First-principles data

Formula & Space group & Case & Method & Remark & Result \\
\hline
Fe2CoAl & P4/mmm, #123 & (110) surface plane, d_slab = 3.8 Å & PBE & - & calculated band-gap energy 0.0 eV \\
TiFeB2 & Pmn21, #31 & - & r2SCAN & not the ground state & total magnetic moment per atom 0.5 μB/atom \\
Zn4ZrSnSiGeN8 & P1, #1 & - & HSE06 & - & calculated band-gap energy 3.1 eV \\
δ′-Ti2N & - & (100) surface plane, d_slab = 6.2 Å & PBEsol & - & surface energy σ 2.1 J m-2 \\
HfTaTe4 & P2/m & sheet, 2 layers & LDA & - & density of states N(E) averaged over approximately EF ± 0.2 eV 0.525 states/eV per atom \\
GeSi3 & Cmcm, #63 & (110) surface plane, hydrogen-terminated film, 6.3 Å thick & HSE06@PBE & - & ionization potential 5.1 eV \\
HfVS4 & P2/m, #10 & two-dimensional crystal, 2 ML & PBE & - & density of states N(E) averaged over approximately EF ± 0.2 eV 0.460 states/eV per atom; spin polarization near EF 89.94 %; largest local magnetic moment (spin contribution) 0.991 Bohr magnetons \\
Sr2ZrTiO6 & I4/m, #87 & (100) surface plane, d_slab = 8.4 Å & PBEsol & - & E_vac − E_CBM 3.1 eV \\
LaYGeI2 & R3m, #160 & two-dimensional crystal, 1 ML & PET-OMAD-S+D3(BJ) (machine-learned potential) & - & cleavage energy 0.4 J m-2 \\
SnGeSe4 & P2/m & sheet, 2 layers & LDA & doubtful & density of states N(E) averaged over approximately EF ± 0.2 eV 0.141 states/eV per atom \\
TaMo & Cmmm, #65 & (100) surface plane, d_slab = 9.6 Å & PBEsol & - & work function 4.0 eV \\
K2AlBZrO6 & R3m, #160 & - & PBE & - & ρ 3.137 g/cc; ⟨dNN⟩ 1.829 Å; a 5.628 Å; unit cell dimension c 17.55 Å; average distance between B and its 3 nearest neighbours 1.405 Å; average distance between Al and its 3 nearest neighbours 1.681 Å \\
HfTe2 & P-3m1 & sheet, 1 layer & r2SCAN & - & work function 4.8 eV \\
B2 ScCu & - & - & PBEsol & - & bulk modulus K 99 GPa \\
In3AlGa2P6 & P31m, #157 & In_P^{0} (next to 1 Al and 3 In), 36-atom supercell & PBEsol & doubtful & net μ_spin per cell 0.104 Bohr magnetons; largest local magnetic moment (spin contribution) 0.007 Bohr magnetons \\
In3GaN4 & P-42m, #111 & Pb_In (site 2 of 2), 16.7% Pb-doped, under +0.75% (001) epitaxial strain & PBEsol & - & a 4.900 Å; unit cell dimension c 4.899 Å; doped-site bond distance d_avg, averaged over the 4 nearest neighbours 2.231 Å; ΔV/V (per-atom volumes) 2.132 % \\